Computed values

| formula | space group | system | functional | remark | result |
|---|---|---|---|---|---|
| β-Ga2O3 | C2/m | La on Ga's site, octahedral Ga site, neutral | DFT-PBEsol | - | distance from La to O (the 5th to 6th nearest O) 2.42 Å; stretching force constant between La and O (the 5th to 6th nearest O) 3.7 eV/Å² |
| α-Al2O3 | R-3c | La on Al's site, neutral, La relaxed off the site | DFT-r2SCAN | - | distance from La to O (the 3 nearest O among the neighbors of La and of its starting site) 2.14 Å; stretching force constant between La and O (the 3 nearest O among the neighbors of La and of its starting site) 15.0 eV/Å²; distance from La to O (the 4th to 6th nearest O among the neighbors of La and of its starting site) 2.48 Å; stretching force constant between La and O (the 4th to 6th nearest O among the neighbors of La and of its starting site) 2.8 eV/Å² |
| wurtzite zinc oxide | P6$_{3}$mc | La substituting for Zn, charge +1 | DFT-HSE06 | - | distance from La to O (the 3 nearest O) 2.23 Å; stretching force constant between La and O (the 3 nearest O) 8.8 eV/Å²; distance from La to O (the 4th nearest O) 2.28 Å; stretching force constant between La and O (the 4th nearest O) 7.0 eV/Å² |
| ZnInGaO4 | R3m | La on In's site, ordered model, neutral | DFT-HSE06 | its small supercell probably lowers the symmetry | distance from La to O (the 3 nearest O) 2.37 Å; stretching force constant between La and O (the 3 nearest O) 4.4 eV/Å²; distance from La to O (the 4th to 6th nearest O) 2.38 Å; stretching force constant between La and O (the 4th to 6th nearest O) 4.1 eV/Å² |